Crystal; System; Theory; Remark; Result
Al in place of one Ir atom 3.8 Å below the Ir(100) surface; -; rev-vdW-DF2; the real surface reconstructs, unlike this one; "perpendicular height of aluminum measured from the outermost atoms of the clean surface -3.79 angstrom; displacement Δr of Al from its nominal lattice site 0.02 angstrom; closest aluminum–iridium contact distance 2.71 angstrom; partial charge on Al from Bader analysis 2.11 e; maximum host-atom displacement 0.02 angstrom"
Si-terminated tetragonal WSi2(112) with one W atom 5.1 Å below the surface replaced by Al; -; rev-vdW-DF2; -; "perpendicular height of aluminum measured from the outermost atoms of the clean surface -5.06 angstrom; displacement Δr of Al from its nominal lattice site 0.05 angstrom; closest aluminum–silicon contact distance 2.67 angstrom; closest aluminum–tungsten contact distance 3.15 angstrom; partial charge on Al from Bader analysis 1.75 e; maximum host-atom displacement 0.14 angstrom"
substitutional Al at a top-layer Si site of the Si-terminated PtSi(011) surface; lattice constants ordered b < a < c; rev-vdW-DF2; -; "perpendicular height of aluminum measured from the outermost atoms of the clean surface -0.06 angstrom; displacement Δr of Al from its nominal lattice site 0.07 angstrom; closest aluminum–platinum contact distance 2.50 angstrom; closest aluminum–silicon contact distance 2.72 angstrom; partial charge on Al from Bader analysis 1.59 e; maximum host-atom displacement 0.04 angstrom"
Al_Si in CoSi(100) (Co/Si-terminated, site depth 3.0 Å); -; rev-vdW-DF2; -; "perpendicular height of aluminum measured from the outermost atoms of the clean surface -2.97 angstrom; displacement Δr of Al from its nominal lattice site 0.02 angstrom; closest aluminum–cobalt contact distance 2.37 angstrom; closest aluminum–silicon contact distance 2.69 angstrom; partial charge on Al from Bader analysis 1.97 e; maximum host-atom displacement 0.09 angstrom"
single aluminum solute atom on a substitutional site 2.3 Å below the (111) surface of palladium; -; rev-vdW-DF2; -; "perpendicular height of aluminum measured from the outermost atoms of the clean surface -2.20 angstrom; displacement Δr of Al from its nominal lattice site 0.06 angstrom; closest aluminum–palladium contact distance 2.67 angstrom; partial charge on Al from Bader analysis 1.85 e; maximum host-atom displacement 0.05 angstrom"